Simulation summary

When gaseous SF3Br⁺ (doublet, cation of: bromotrifluorosulfur) is calculated with ωB97X-D3(BJ), the Hirshfeld spin density on Br is 1.00.